Simulation summary

Cd3Hg2S3Se2 (space group C2) | r²SCAN | electron effective mass 0.07 m_e
YPdBC (100) (space group P4/nmm), 9.3 Å film | r2SCAN+D3(BJ) | work function 3.61 eV
Cu2O3 (space group Fdd2), (010) surface, 8.9 Å film | HSE | ionization potential 7.88 eV
PtAg3 (space group C2/m) | PET-MAD-S 1.6 (machine-learned potential) | formation energy -0.01 eV/atom
MgBeCd2Te4 (space group P1) | r2SCAN+D3(BJ) | calculated widest gap near the Fermi level 1.958 eV | calculated gap between filled and empty levels 1.958 eV
face-centered cubic Ir, substitutional Co (Co_Ir), 3.7% Co | optB88-vdW (remark: doubtful: the k-mesh, or the interpolation on it, may be too coarse) | density of states within about 0.4 eV of the Fermi level 0.960 states/eV per atom
Pb4SnSe2Te3 (010) (space group Cm), 4.4 Å film | HSE | ionization potential 5.08 eV
LaRu2Si2N (space group I4/mmm) | PET-OMat-S (machine-learned potential) | shear modulus (Hill average) 55.26 GPa | Young's modulus (Hill average) 149.2 GPa | elastic constant C11 220.2 GPa | elastic constant C12 111.1 GPa | elastic constant C13 148.2 GPa | elastic constant C33 257.6 GPa
Pt3In (space group P63/mmc) | r2SCAN+SOC | density of states within about 0.4 eV of the Fermi level 0.684 states/eV per atom
Ta2WCN2 (space group P1), neutral W-site vacancy (V_W), 36-atom cell | LDA | density of states within about 0.4 eV of the Fermi level 0.237 states/eV per atom
Nb6FeAs2 (space group P-62m), (10-10) surface, 6.1 Å film | PBEsol+DMFT | calculated band gap 0.00 eV
Nb6MoRu (space group I4/mmm) | r2SCAN+SOC | density of states within about 0.4 eV of the Fermi level 0.691 states/eV per atom